Calculated properties

Q: What does r²SCAN+U give for CaCdMn11Al7Si11O44(AsO4) in P1 (metal: Ag)?
A: The reduction limit against Ag is 0.00 V and the capacity for Ag of the first step of reduction is 0 mAh/g.